DFT results

Formula & Symmetry & System & Method & Remark & Result \\
\hline
orthorhombic SrSnO3 & Pnma & Na substituting for Sr, 1 in 8 & DFT-r2SCAN & - & substitution energy 5.29 eV \\
MgZn5S5Se & P3m1 & neutral zinc on the magnesium site, 48-site supercell, all Δμ = 0 relative to the elemental phases & DFT-PBEsol & - & defect formation energy 1.12 eV \\
alpha-PbO2-type magnesium fluoride & - & substitutional bismuth impurity at the magnesium site, 1/8 substitution & PET-OMat-S (machine-learned potential) & - & substitution energy 6.59 eV \\
Au5Ag6Sn & Immm & neutral Au vacancy (site 2 of 3), 36-atom cell & DFT-r2SCAN & - & density of states within about 0.4 eV of the Fermi level 0.275 states/eV per atom \\
SrPd2ZnGa & I-4m2 & neutral Pd vacancy, 25-atom cell & OFR2 & - & density of states within about 0.4 eV of the Fermi level 0.449 states/eV per atom \\
BaLaNO(11-20) slab & R3m & 5.7 Å thick film & PBEsol+D3 & doubtful: it includes the strain energy of another functional's geometry & surface energy 1.31 J/m2 \\
BaRh3Ge2 & P6/mmm & substitutional lanthanum impurity at the barium site, 1/6 substitution & DFT-PBEsol & - & substitution energy -1.05 eV \\
MgBeZnTe3(11-20) slab & P3m1 & 4.2 Å thick film & DFT-r2SCAN & - & electron affinity 3.35 eV \\
hexagonal Ni3Sn(10-10) slab & - & 4.5 Å thick film & vdW-DF3-opt2 & doubtful: it includes the strain energy of another functional's geometry & surface energy 1.54 J/m2 \\
LiNiH3 & R-3m & - & DFT-PBEsol & - & volume 6.6 Å³/atom \\
Ir5Rh4(0 0 1) slab & Immm & 11.4 Å thick film & rev-vdW-DF2 & - & calculated band gap 0.00 eV \\
GaAl2PSb2(0 1 0) slab & Cm & 10.5 Å thick film & DFT-r2SCAN & - & surface energy 0.67 J/m2 \\